Computed values

Crystal, Symmetry, Case, Method, Surface formation energy [J m-2]
L10-ordered MnGa (110) surface, -, d_slab = 9.4 Å, SevenNet-0 (machine-learned potential), 1.32
WMoSi4 (100) surface, C2/m, d_slab = 15.7 Å, DFT (PBE), 2.39